[HSE06] trirutile Ta2VO6, bismuth on the tantalum site, 1 in 8 (remark: not the ground state; doubtful): computed largest energy gap near the Fermi level = 1.172 eV